Calculated properties

formula  symmetry  case  method  calculated band gap Eg [eV]
Hf3TiO8  Immm, no. 71  -  GLLB-SC  4.83
HgCd3S4  P3m1  -  HSE06@PBE  1.40
CsLuS2O8  C2/m, no. 12  biaxially strained by +1% in the (100) plane  r2SCAN  6.17
Y3AlO6  Cm, no. 8  applied [100]–[010] shear of +0.75%  PBE  3.35